According to PBEsol on r2SCAN geometries, the model's 2 Mo atoms bonded to seven Mo and three O in the electrode in a stack of amorphous Al2O3 between Mo(110) electrodes with 6.2 more O per nm² (remark: atoms' shifts narrowly missed their lab check; one small model of the interface; the stack has a lower, rebuilt form) has a mean initial-state Mo 3d binding energy shift relative to the electrode-interior average of 0.48 eV, a lower end of the range of initial-state Mo 3d XPS shifts relative to the mean line within the electrode of 0.40 eV and a maximum Mo 3d initial-state CLS with respect to the average line position in the electrode interior of 0.56 eV.
At the PBEsol on r2SCAN geometries level, the model's 3 Mo atoms bonded to eight Mo and three O in the electrode in a stack of metal-insulator-metal stack (monoclinic HfO₂(010), Mo(110) electrodes, O excess of 5.6 atoms/nm²) (remark: atoms' shifts narrowly missed their lab check; one small model of the interface) shows a mean initial-state Mo 3d binding energy shift relative to the electrode-interior average of 0.60 eV, a lower end of the range of initial-state Mo 3d XPS shifts relative to the mean line within the electrode of 0.55 eV and a maximum Mo 3d initial-state CLS with respect to the average line position in the electrode interior of 0.69 eV.